| formula | symmetry | system | theory | result |
|---|---|---|---|---|
| 6 µm of 3C-C, doped to 5e16 cm⁻³ | - | - | VASP (PBE) | V_(BR) 425 V; electron vd at breakdown 1.60 10⁷ cm/s; ionization threshold energy of holes 6.28 eV |
| YBi2O4I (001) surface | P4/mmm | against: water | r2SCAN+rVV10 | ionization energy calculated with the slab's functional 6.77 eV; E_vac − E_CBM with the slab's XC functional 4.88 eV |
| H\|Ge1Si1\|Br at −2% strain with 5×10¹² electrons per cm² | - | - | r²SCAN | electric-field-induced band gap shift 36 meV |
| LiCo3O6 | C2/m | - | r2SCAN+U | mass density 4.71 g/cc; E_hull (compound itself excluded from the hull) 83 meV per atom |